r2SCAN predicts that interstitial lithium in ZrO₂ [P4₂/nmc, No. 137] (remark: a lower state may be missing) has an unpaired electron count at charge +1 of 0.0 and an unpaired electron count at charge 0 of 1.